DFT results

Q: What does HSE06 give for the Sb 3d5/2 core level of InSbSe3 (Pnma)?
A: The binding energy relative to the valence band maximum is 525.69 eV.

Task: estimate the HSE06 result for the Rh 3d5/2 core level of Ca3CuRhO6 (C2/c).
Answer: binding energy relative to the valence band maximum 306.22 eV

Q: What does HSE06 give for the O 1s core level of cubic Cu3B7O13Cl?
A: The binding energy relative to the valence band maximum is 528.79 eV.

Task: estimate the HSE06 result for the Ba 3d5/2 core level of BaTeS3 (Pnma).
Answer: binding energy relative to the valence band maximum 775.23 eV

Q: What does HSE06 give for the O 1s core level of α-silver gallium oxide?
A: The binding energy relative to the valence band maximum is 527.87 eV.

Q: What does r2SCAN give for the V 2p core level of copper vanadium selenide (P-43m) (reference: vanadium, in space group 229)?
A: The binding energy relative to the valence band maximum is 513.71 eV, the core-level ΔE_b is 1.61 eV, the initial-state BE shift is 1.12 eV and the BE shift due to core-hole screening is 0.50 eV.

Task: estimate the r2SCAN result for the N 1s core level of Zn2InPN4 (Pmn2_1) (reference: TiN, in space group 225).
Answer: binding energy relative to the valence band maximum 396.01 eV, core-level ΔE_b -1.16 eV, initial-state BE shift -2.13 eV and BE shift due to core-hole screening 0.97 eV

Task: estimate the r2SCAN+U result for the O 1s core level of Zn2Mo3O8 (P6_3mc).
Answer: binding energy relative to the valence band maximum 529.16 eV